Computed values

GaEt3 adsorbed on hydroxylated wurtzite ZnO(0001), with 5.6 bridging OH per nm², coverage 0.92 per nm², reacted: split into GaC4H10 (on O) and C2H5 (on Zn), 1 Ga-C bond opened by ωB97M-V//r2SCAN+rVV10 (remark: not checked against measurements; the slab has an unscreened polarization field; other products may be lower) → ΔE_ads, reactive, from the gas phase (exothermic < 0) -2.26 eV
acetone adsorbed on α-cristobalite SiO2(101) with 2.4 OSiMe3 and 2.4 OH per nm², coverage 0.61 per nm², reacted: C4H9O (with CH3 from the surface, on Si) by HSE06-D3//r2SCAN+rVV10 (remark: not checked against measurements; one of several forms of this termination; other products may be lower) → ΔE_ads, reactive, from the gas phase (exothermic < 0) -1.72 eV
hexafluoroacetylacetone (enol) adsorbed on bare bixbyite Y2O3(111), coverage 0.52 per nm², reacted: split into C5HO2F6 (on Y) and H (on O), 1 O-H bond opened by RPBE-D3//r2SCAN+rVV10 (remark: not checked against measurements; other products may be lower) → ΔE_ads, reactive, from the gas phase (exothermic < 0) -3.22 eV
SiH2I2 adsorbed on fluorinated β-Ga2O3(010), with 2.9 terminal F and 8.7 bridging F per nm², coverage 0.73 per nm², reacted: split into SiH2FI (with F from the surface, on Ga) and I (on Ga), 1 I-Si bond opened by r2SCAN+rVV10 (remark: not checked against measurements; the surface is metastable, as it has a lower form; other products may be lower) → ΔE_ads, reactive, from the gas phase (exothermic < 0) -1.98 eV
XeF₂ adsorbed on amorphous Si₃N₄ with 4.3 NH₂ and 4.3 NH per nm², coverage 0.86 per nm², reacted: split into Xe (unbound) and 2 × F (on Si), 2 Xe-F bonds opened by HSE06-D3//r2SCAN+rVV10 (remark: not checked against measurements; one small patch, and a learned potential made the glass; the surface is metastable, as it has a lower form; other products may be lower) → ΔE_ads, reactive, from the gas phase (exothermic < 0) -5.30 eV
H₂S/amorphous InGaZnO₄ adsorption system with a bare substrate, coverage 0.86 per nm², reacted: split into SH (on Zn) and H (on O), 1 S-H bond opened by RPBE-D3//r2SCAN+rVV10 (remark: not checked against measurements; one small patch, and a learned potential made the glass; other products may be lower) → ΔE_ads, reactive, from the gas phase (exothermic < 0) -1.78 eV
adsorbed N₂O on an isolated S-deficient MoS₂ monolayer, one out of every 16 upper-face S atoms being absent, coverage 0.72 per nm², reacted: split into N2 (unbound) and O (on Mo), 1 N-O bond opened by rev-vdW-DF2//r2SCAN+rVV10 (remark: not checked against measurements; other products may be lower) → ΔE_ads, reactive, from the gas phase (exothermic < 0) -4.63 eV
ethanethiol on the clean Rh(111) surface, coverage 1.01 per nm², reacted: split into C2H5S (on Rh) and H (on Rh), 1 S-H bond opened by r2SCAN+rVV10 (remark: this method missed its lab check; other products may be lower) → ΔE_ads, reactive, from the gas phase (exothermic < 0) -2.95 eV
AlMe3 adsorbed on chlorinated α-Al2O3(0001), with 5.1 terminal Cl and 5.1 bridging OH per nm², coverage 0.73 per nm², reacted: split into AlC2H6Cl (with Cl from the surface, on Cl) and CH3 (on Al), 1 Al-C bond opened by r2SCAN+rVV10 (remark: not checked against measurements; counts from the monomer, though the vapour can be largely dimers; other products may be lower) → ΔE_ads, reactive, from the gas phase (exothermic < 0) -0.91 eV
(3-aminopropyl)triethoxysilane adsorbed on TiN(111), with a full layer of O in the places of the next N, and H on one O in three, coverage 0.62 per nm², reacted: SiC9H24NO3 (with H from the surface, unbound) by r2SCAN+rVV10 (remark: not checked against measurements; an idealized termination; other products may be lower) → ΔE_ads, reactive, from the gas phase (exothermic < 0) -2.00 eV
atomic H adsorbed on 4H-SiC(0001), with one H on each top Si atom, coverage 1.02 per nm², reacted: H2 (with H from the surface, unbound) by HSE06-D3//r2SCAN+rVV10 (remark: not checked against measurements; other products may be lower) → ΔE_ads, reactive, from the gas phase (exothermic < 0) -0.61 eV
ZnEt2 adsorbed on bare GaAs(110), coverage 0.74 per nm², reacted: split into ZnC2H5 (on As) and C2H5 (on Ga), 1 Zn-C bond opened by ωB97M-V//r2SCAN+rVV10 (remark: the same calculation in r2SCAN+rVV10 missed its lab check; other products may be lower) → ΔE_ads, reactive, from the gas phase (exothermic < 0) -1.66 eV
SiH3(NMe2) adsorbed on bare rutile TiO2(110), coverage 0.87 per nm², reacted: its Si on 2 O, rearranged, and in the adsorbate 1 Si-H bond opened and 1 N-H bond formed by rev-vdW-DF2//r2SCAN+rVV10 (remark: not checked against measurements; electrons probably enter the slab's conduction band, so it's sensitive to the cell and method; depends on the slab's thickness; other products may be lower) → ΔE_ads, reactive, from the gas phase (exothermic < 0) -2.07 eV
Si(100)-(2×1) with one OH and one H on each dimer (OH all on the same side of the row) and adsorbed Br₂, coverage 0.85 per nm², reacted: split into 2 × Br (on Si), 1 Br-Br bond opened by ωB97M-V//r2SCAN+rVV10 (remark: not checked against measurements; other products may be lower) → ΔE_ads, reactive, from the gas phase (exothermic < 0) -2.98 eV
clean p(2×2) Ge(100) with tilted (buckled) surface dimers and adsorbed CF, coverage 0.78 per nm², reacted: its C on 2 Ge, inserted into a surface bond, and in the surface 1 Ge-Ge bond opened by r2SCAN+rVV10 (remark: this method missed its lab check; other products may be lower) → ΔE_ads, reactive, from the gas phase (exothermic < 0) -2.85 eV
Cl₂ over hydroxylated h-La₂O₃(0001) (hexagonal, 10.0 OH per nm²), coverage 0.83 per nm², reacted: split into 2 × Cl (on La), 1 Cl-Cl bond opened by HSE06-D3//r2SCAN+rVV10 (remark: not checked against measurements; one of several forms of this termination; the surface is metastable, as it has a lower form; other products may be lower) → ΔE_ads, reactive, from the gas phase (exothermic < 0) -2.20 eV
Ta(NtBu)(NEt2)3 adsorbed on amorphous HfO2 with 6.7 OH per nm², coverage 0.42 per nm², reacted: TaC16H40N4 (with H from the surface, on O) by ωB97M-V//r2SCAN+rVV10 (remark: not checked against measurements; one small patch, and a learned potential made the glass; other products may be lower) → ΔE_ads, reactive, from the gas phase (exothermic < 0) -2.07 eV
Br₂ on Ru(0001) with every fcc hollow filled by H, coverage 0.99 per nm², reacted: split into 2 × Br (on Ru), 1 Br-Br bond opened by r2SCAN+rVV10 (remark: not checked against measurements; other products may be lower) → ΔE_ads, reactive, from the gas phase (exothermic < 0) -1.90 eV
SiH₄/monoclinic ZrO₂(1̄11) adsorption system, bare surface, coverage 0.75 per nm², reacted: split into SiH3 (on O) and H (on Zr), 1 Si-H bond opened by HSE06-D3//r2SCAN+rVV10 (remark: not checked against measurements; other products may be lower) → ΔE_ads, reactive, from the gas phase (exothermic < 0) -1.00 eV
SiH2I2 adsorbed on bare C54-TiSi2(001), coverage 0.64 per nm², reacted: split into SiH2 (on Si and Ti) and 2 × I (on Ti), 2 I-Si bonds opened by r2SCAN+rVV10 (remark: not checked against measurements; the thin slab distorts; the surface is metastable, as it has a lower form; other products may be lower) → ΔE_ads, reactive, from the gas phase (exothermic < 0) -3.90 eV
HBr adsorbed on the W(110)(2×1)-O surface with O in threefold hollows at 1/2 ML, coverage 0.88 per nm², reacted: split into Br (on W) and H (on W), 1 Br-H bond opened by r2SCAN+rVV10 (remark: not checked against measurements; other products may be lower) → ΔE_ads, reactive, from the gas phase (exothermic < 0) -2.36 eV
AsH₃ adsorbed on the bare (111) facet of Ir, coverage 0.98 per nm², reacted: split into As (on Ir) and 3 × H (on Ir), 3 As-H bonds opened by rev-vdW-DF2 (remark: the same calculation in r2SCAN+rVV10 missed its lab check; other products may be lower) → ΔE_ads, reactive, from the gas phase (exothermic < 0) -3.66 eV
ethanethiol adsorbed on clean RuO₂(110), coverage 0.85 per nm², reacted: split into C2H5S (on Ru) and H (on O), 1 S-H bond opened by rev-vdW-DF2 (remark: the same calculation in r2SCAN+rVV10 missed its lab check; other products may be lower) → ΔE_ads, reactive, from the gas phase (exothermic < 0) -2.35 eV
Pt(MeCp)Me3 adsorbed on bare Si0.5Ge0.5(100), with buckled dimers (p(2×2)), coverage 0.82 per nm², reacted: split into PtC8H13 (on Ge and Si) and CH3 (on Si), 4 Pt-C bonds opened by r2SCAN+rVV10 (remark: this method missed its lab check; one random arrangement of the alloy; other products may be lower) → ΔE_ads, reactive, from the gas phase (exothermic < 0) -2.90 eV